Calculated properties

ordered Hf0.25Zr0.25Ti0.5Se2 (C222, orthorhombic), -0.75% biaxial strain in the (010) plane by PBEsol => volume 23.0 Å³ per atom